Within r2SCAN, Mo6Re (C2/m) is found to have a total magnetic moment per atom of 0.0 μB per atom.